First-principles data

| formula | symmetry | case | theory | frequency at 50% cumulative lattice thermal conductivity [1/cm] | frequency at 90% cumulative lattice thermal conductivity [1/cm] |
|---|---|---|---|---|---|
| HfTi2Ni4Sb4 | I-42m | at 300 K | r²SCAN | 53 | 117 |
| BaLaAgTe3 | Cmcm | at 300 K | r2SCAN+rVV10 | 32 | 90 |
| BaMnPF | P4/nmm, no. 129 | T = 600 K | r²SCAN | 51 | 145 |
| RhSn | P213 | at 300 K | r²SCAN | 61 | 146 |
| SrAsO3 | P1, no. 1 | T = 300 K | r²SCAN | 38 | 160 |
| Hf3Te2 | I4/mmm, no. 139 | T = 300 K | r2SCAN+rVV10 | 49 | 118 |
| DyMoO4Cl | C2/m | at 300 K | r²SCAN | 45 | 199 |
| melilite-type Gd2Be2GeO7 | - | T = 600 K | r²SCAN | 52 | 223 |